Q: What does revTPSS give for hexagonal Al1 Pt1 Ti1 (P6<sub>3</sub>/mmc)?
A: The N(E) within ~0.4 eV of E<sub>F</sub> is 0.745 states/eV per atom.

Task: estimate the DFT-PBEsol result for a lithium-on-titanium substitution in cubic Co7 Ge6 Ti4 (Im-3m) (1 of 8 replaced).
Answer: N(E) within ~0.4 eV of E<sub>F</sub> 0.588 states/eV per atom

Q: What does TM give for a neutral tin-on-palladium antisite defect (site 2 of 3) in orthorhombic Cu1 Pd5 Sn2 (Pbam) (32-atom host supercell)?
A: The N(E) within ~0.4 eV of E<sub>F</sub> is 0.417 states/eV per atom.

Task: estimate the vdW-DF2 result for V4Cr4Mo (Cm).
Answer: N(E) within ~0.4 eV of E<sub>F</sub> 0.892 states/eV per atom and excess enthalpy over a mechanical mixture of C2/m V<sub>4</sub>Mo<sub>5</sub> and C2/m V<sub>4</sub>Cr<sub>5</sub> 17.62 meV atom⁻¹